| Crystal | Symmetry | Method | Result |
|---|---|---|---|
| BiO(IO3) | Pca21 | r2SCAN+D4 | lowest optical vibration at Γ 46 cm⁻¹; highest vibration at Γ, with the longitudinal shift 784 cm⁻¹; least principal static permittivity 17.43 |
| Re3SnSbAs5 | Fmm2 | r2SCAN+rVV10 | lowest optical vibration at Γ 88 cm⁻¹; highest vibration at Γ, with the longitudinal shift 279 cm⁻¹ |
| LiBaP | P6_3/mmc | r2SCAN+rVV10 | lowest optical vibration at Γ 64 cm⁻¹; highest vibration at Γ, with the longitudinal shift 398 cm⁻¹; mean frequency of the polar vibrations 126 cm⁻¹ |
| skippenite (Bi2TeSe2) | R-3m | r2SCAN+rVV10 | lowest optical vibration at Γ 42 cm⁻¹; highest vibration at Γ, with the longitudinal shift 171 cm⁻¹; mean frequency of the polar vibrations 68 cm⁻¹ |
| RbLiBeF4 | P6_3 | r2SCAN+rVV10 | lowest optical vibration at Γ 63 cm⁻¹; highest vibration at Γ, with the longitudinal shift 900 cm⁻¹ |
| TlSr2AsTe4 | Cm | r2SCAN+rVV10 | lowest optical vibration at Γ 34 cm⁻¹; highest vibration at Γ, with the longitudinal shift 187 cm⁻¹ |
| Ba2Bi4GeS10 | P42/mbc | r2SCAN+rVV10 | lowest optical vibration at Γ 27 cm⁻¹; highest vibration at Γ, with the longitudinal shift 411 cm⁻¹; mean frequency of the polar vibrations 70 cm⁻¹ |
| LiAlI4 | Pc | r2SCAN+rVV10 | lowest optical vibration at Γ 27 cm⁻¹; highest vibration at Γ, with the longitudinal shift 360 cm⁻¹ |
| KI3Cl2 | C2 | r2SCAN+rVV10 | lowest optical vibration at Γ 28 cm⁻¹; highest vibration at Γ, with the longitudinal shift 263 cm⁻¹ |
| tetragonal CsAuBr3 perovskite | I4/mmm | r2SCAN+rVV10 | lowest optical vibration at Γ 37 cm⁻¹; highest vibration at Γ, with the longitudinal shift 241 cm⁻¹; mean frequency of the polar vibrations 50 cm⁻¹ |
| CdAlCl4 | C2/m | r2SCAN+rVV10 | lowest optical vibration at Γ -39 cm⁻¹; highest vibration at Γ, with the longitudinal shift 560 cm⁻¹ |
| LiMgSb | Pnma | r2SCAN+rVV10 | lowest optical vibration at Γ 29 cm⁻¹; highest vibration at Γ, with the longitudinal shift 319 cm⁻¹ |
| MgAl2Se4 | R-3m | r2SCAN+rVV10 | lowest optical vibration at Γ 39 cm⁻¹; highest vibration at Γ, with the longitudinal shift 481 cm⁻¹ |
| zinc blende ZnTe | - | r2SCAN+rVV10 | lowest optical vibration at Γ 181 cm⁻¹; highest vibration at Γ, with the longitudinal shift 207 cm⁻¹ |
| La2Te2S | Cmc2_1 | r2SCAN+rVV10 | lowest optical vibration at Γ 58 cm⁻¹; highest vibration at Γ, with the longitudinal shift 291 cm⁻¹ |
| CaBeSi2 | Cmcm | r2SCAN+rVV10 | lowest optical vibration at Γ -113 cm⁻¹; highest vibration at Γ, without the longitudinal shift 500 cm⁻¹ |
| NaScSe2 | P3m1 | r2SCAN+rVV10 | lowest optical vibration at Γ 94 cm⁻¹; highest vibration at Γ, with the longitudinal shift 305 cm⁻¹ |
| Cd(IO3)2 | P212121 | r2SCAN+D4 | lowest optical vibration at Γ 38 cm⁻¹; highest vibration at Γ, with the longitudinal shift 794 cm⁻¹; least principal static permittivity 9.66 |
| Sc2ZrO5 | P-1 | DFT (LDA) | lowest optical vibration at Γ 116 cm⁻¹; highest vibration at Γ, with the longitudinal shift 752 cm⁻¹; mean frequency of the polar vibrations 244 cm⁻¹ |
| LaTeBr | Pmmn | r2SCAN+D4 | lowest optical vibration at Γ 27 cm⁻¹; highest vibration at Γ, with the longitudinal shift 185 cm⁻¹ |
| LuScW2N6 | Cm | r2SCAN+rVV10 | lowest optical vibration at Γ 74 cm⁻¹; highest vibration at Γ, with the longitudinal shift 972 cm⁻¹ |
| LaOBr | P4/nmm | r2SCAN+D4 | lowest optical vibration at Γ 93 cm⁻¹; highest vibration at Γ, with the longitudinal shift 529 cm⁻¹; least principal static permittivity 11.12 |
| KTi3Bi3Te | R-3m | DFT-r2SCAN | lowest optical vibration at Γ 36 cm⁻¹; highest vibration at Γ, without the longitudinal shift 264 cm⁻¹ |
| Cs3LiAg2Te3 | P3m1 | r2SCAN+rVV10 | lowest optical vibration at Γ 29 cm⁻¹; highest vibration at Γ, with the longitudinal shift 319 cm⁻¹ |
| K4ZnP2 | R-3m | r2SCAN+rVV10 | lowest optical vibration at Γ 52 cm⁻¹; highest vibration at Γ, with the longitudinal shift 449 cm⁻¹ |
| RbNaZnTe2 | Cccm | r2SCAN+rVV10 | lowest optical vibration at Γ 34 cm⁻¹; highest vibration at Γ, with the longitudinal shift 223 cm⁻¹ |
| LaCl3 | Pm-3m | r2SCAN+rVV10 | lowest optical vibration at Γ -75 cm⁻¹; highest vibration at Γ, with the longitudinal shift 266 cm⁻¹ |
| LiSbS2 | C2/m | r2SCAN+rVV10 | lowest optical vibration at Γ 43 cm⁻¹; highest vibration at Γ, with the longitudinal shift 449 cm⁻¹ |
| InZrCl4F | C2/m | r2SCAN+rVV10 | lowest optical vibration at Γ 11 cm⁻¹; highest vibration at Γ, with the longitudinal shift 498 cm⁻¹ |
| CsBiMgSe3 | Cmcm | r2SCAN+rVV10 | lowest optical vibration at Γ 23 cm⁻¹; highest vibration at Γ, with the longitudinal shift 327 cm⁻¹ |
| CaGeN2 | I-42d | r2SCAN+rVV10 | lowest optical vibration at Γ 150 cm⁻¹; highest vibration at Γ, with the longitudinal shift 828 cm⁻¹; mean frequency of the polar vibrations 216 cm⁻¹ |
| YOF | P-3m1 | r2SCAN+D4 | lowest optical vibration at Γ 51 cm⁻¹; highest vibration at Γ, with the longitudinal shift 617 cm⁻¹; least principal static permittivity 8.09 |